When a C atom (in C8H24N4Ta; bonded to 3 H and N; C-N 1.47 Å; one of 6 alike) of the adsorbed product of the step Ta(NMe2)5 → Ta(NMe2)4* + NMe2* on bare anatase-phase TiO2 (101) substrate (areal coverage of 0.86 per square nanometer) is calculated with r2SCAN+rVV10 (remark: the product may have lower forms), the shortest bond length C-H is 1.09 Å, the longest bond length C-H is 1.10 Å and the height above the adsorbate-free surface's top heavy atom is 1.9 Å. We ran r2SCAN+rVV10 on a C atom (bonded to 3 H and O; one of 4 alike) of intact adsorbed Ti(OMe)4 on Ir(111), with a quarter layer of O in fcc hollows (2×2) (coverage 0.98 per nm²) (remark: a bond of the surface opens) and found that its shortest bond length C-H is 1.09 Å, its longest bond length C-H is 1.10 Å, its bond length C-O is 1.42 Å and its height above the adsorbate-free surface's top heavy atom is 1.7 Å. We ran r2SCAN+rVV10 on a C atom (bonded to 3 H and N, and to Hf of the surface) of intact adsorbed ZrCp(NMe2)3 on clean monoclinic HfO2(-111) slab (areal coverage of 0.76 per square nanometer) and found that its shortest bond length C-H is 1.09 Å, its longest bond length C-H is 1.11 Å, its bond length C-N is 1.46 Å, its bond length C-Hf (to the surface) is 2.81 Å and its height above the adsorbate-free surface's top heavy atom is 1.1 Å.